1T-RhTe2 (P-3m1), (0001) surface by r²SCAN+rVV10 -> E_vac − EF 5.22 eV
Bi2Ta3S6 (P6_3/mcm, hexagonal) by r2SCAN meta-GGA -> incompressibility 76 GPa